Simulation summary

monoclinic S1 Se2 Zn3 (Cc, #9) by derived from AMSET without the carriers' screening of phonons (r2SCAN's bands fitted to HSE06's, with spin-orbit coupling), and from the phonons' Boltzmann equation (r2SCAN) → ZT_max (p-type, T = 900 K, κph scaled from 300 K) 0.263
Ni6GaSi (Fm-3m), double counting: fixed, bands: r2scan, kelvin: 600 by r2SCAN+DMFT at 600 K with a fixed double counting (remark: with mostly assumed scattering) → paramagnetic DMFT electronic thermal conductivity at 600 K 29.1 W/(m K)
Hf5Te4 (I4/m), (110) surface by r²SCAN → E_surf 0.53 J/m2
monoclinic Hf1 N5 Zr5 (C2/m, #12) by phonons alone in r2SCAN, at 300 K → electronic mean free path ℓ at T = 300 K calculated with r²SCAN 4.2 nm
epsilon-Ag3Sn by r²SCAN → electron–phonon coupling constant times mean square phonon energy in r2SCAN 39 meV², r2SCAN logarithmically averaged phonon energy ħω_log 9.0 meV
orthorhombic O14 Sr1 Ta8 (Pbam, #55) by strained cells' levels (r2SCAN, without spin-orbit coupling) → hole deformation potential 1.3 eV
K2WSe4 (Pnma) by r2SCAN+rVV10 → magnetic moment 0.00 μB/atom
cubic K3 Sb1 Se3 (P2_13, #198) by Boltzmann equation in r2SCAN+rVV10 → fraction of the phonon thermal conductivity carried by interband tunneling at 300 K (r2SCAN BTE) 30.39 %, highest-to-lowest directional ratio of lattice thermal conductivity κl at 300 K obtained by solving the BTE with r2SCAN force constants 1.00, κ_lat along the lowest-conductivity axis (T = 300 K, BTE, r²SCAN) 0.42 W/(m K), average phonon linewidth-to-frequency ratio at 300 K from the Boltzmann transport equation with r2SCAN 4.48 %, average lattice thermal conductivity at 300 K from the Boltzmann transport equation with r2SCAN 0.42 W/(m K)
Ni5Ru2 (C2/c), (010) surface by r²SCAN → work function 4.75 eV
rhombohedral K1 S2 Sm1 (R-3m, #166), (0001) surface by r2SCAN+rVV10 → E_surf 0.66 J/m2
Zr4CuP (P4/mcc) by r²SCAN → bulk modulus 127 GPa
tetragonal Cd1 Hg1 Mg2 S4 (I-42m, #121), temperature: 300, mass of: Cd, mass: 200.6 by Boltzmann equation in r2SCAN+rVV10, with Cd's mass set to 200.6 → Tr(κph)/3 at T = 300 K from the phonon Boltzmann equation at the r2SCAN level, with one atomic species assigned a different mass 3.75 W/(m K), maximum directional κL at 300 K from the r2SCAN phonon Boltzmann transport equation with one element's mass modified 4.59 W/(m K), lowest directional κL at 300 K (r2SCAN, phonon BTE, mass of one element altered) 2.07 W/(m K), r2SCAN-BTE phonon thermal conductivity anisotropy factor (highest/lowest direction) at 300 K after changing the atomic mass of one element 2.22, isotopically pure average lattice thermal conductivity at 300 K (r2SCAN, BTE, one element's mass changed) 3.81 W/(m K), mean relative phonon linewidth at 300 K (BTE, r2SCAN, one element's mass changed) 2.12 %